First-principles data

Compound & Case & Theory & Remark & Result \\
\hline
fluorinated ZnO(10$\bar{1}$0) (wurtzite) with F at 11.9 per nm² & C atom (bonded to 3 F and C; one of 2 alike) of intact adsorbed hexafluoroacetylacetone (enol), coverage 0.75 per nm² & r2SCAN ΔSCF on r2SCAN+rVV10 geometries & not checked against measurements; the surface is metastable, as it has a lower form; at best metastable, as a reacted form is lower; a bond of the surface opens & C 1s BE shift relative to the free Hhfac molecule (C bonded to 3 F and C), 2-atom average 0.06 eV; initial-state part of the C 1s shift (relative to C bonded to 3 F and C in gaseous Hhfac, a mean over 2 such atoms) 1.05 eV; final-state (screening) part of the C 1s shift (relative to C bonded to 3 F and C in gaseous Hhfac, a mean over 2 such atoms) -0.99 eV \\
bare hexagonal La2O3(0001) & reaction LaCl3(CO)2* + 3 H* (on O) → La vacancy holding 3 H + LaCl3(CO)2(g) at a top La atom (originally bonded to 6 O), 1.20 nm² cell & rev-vdW-DF2//r2SCAN+rVV10 & not checked against measurements; a state may be metastable; the last uptake includes an O atom's return to its site & energy change on desorption of the etch product 3.90 eV \\
near-interfacial O_i defect in an a-HfO$_{2}$/a-InGaZn$_{4}$O$_{7}$ stack & 4.0 Å into the amorphous InGaZn4O7 from interface 2, bonded to 1 O at charge +2, bonded to 4 Zn at charge -2 & HSE & one site in one model; not converged with the cell's size; this method missed its lab check & trap energy E$_{T}$ − E$_{V}$ for the +1/0 transition, with respect to the a-HfO$_{2}$ valence band 1.28 eV; energy from the +1/0 transition level up to the amorphous HfO$_{2}$ CBM 4.27 eV \\
ZnEt2 adsorbed on hydroxylated MgO(111), with 13.1 bridging OH per nm² & coverage 1.09 per nm², intact & r2SCAN+rVV10 & not checked against measurements & binding energy to the surface (negative if bound) -0.74 eV \\